First-principles data

At the r2SCAN+rVV10 level, TlNiNpSe3 (P21/m, no. 11) shows an electronic density of states at the Fermi level N(E_F) of 0.30 per eV per atom.
At the r2SCAN meta-GGA level, In2Ga3 (R-3m) shows a plasma frequency of 8.21 eV, an RMS Fermi velocity of 11.9 ×10⁵ m/s, a ρλ of 8.98 ×10⁻¹⁶ Ω m², a minimum plasma energy ħω_p of 7.46 eV, a maximum plasma frequency of 8.56 eV and a ρλ along the most favorable axis of 8.39 ×10⁻¹⁶ Ω m².
According to r2SCAN meta-GGA, Ba2Pt6SnAs (C2/m, no. 12) has a spectral reflectance R(λ) at 450 nm of 52 %, a spectral reflectance R(λ) at 550 nm of 54 %, a spectral reflectance R(λ) at 633 nm of 54 % and a spectral reflectance R(λ) at 650 nm of 54 %.
According to r2SCAN meta-GGA, VMnRuGa (F-43m) has a reflectance trough wavelength of 390 nm and a reflectance at the dip of 52 %.
At the r2SCAN meta-GGA level, NiPd2Sb2 (Ibam) shows a D(E_F) with spin-orbit interaction of 0.41 per eV per atom.
According to r2SCAN meta-GGA, Sc5ZrRu4 (P4/mmm) has an absorption cross section per particle volume (C_abs/V) for a small sphere immersed in water, 400 to 700 nm of 15 μm²/μm³ and an absorption cross section per particle volume (C_abs/V) for a small sphere immersed in water, 700 to 1350 nm of 8.2 μm²/μm³.
At the r2SCAN+rVV10 level, AuRuF6 (C2/m, no. 12) shows a hole mass 8° off [10−1] of 1.2 m_e, a hole effective mass along the b axis of 3.1 m_e and a hole mass 20° off [101] of 7.8 m_e.
At the r2SCAN meta-GGA level, MgZnSe2 (P3m1, no. 156) shows an energy offset between the first and second valence bands of 0.00 eV.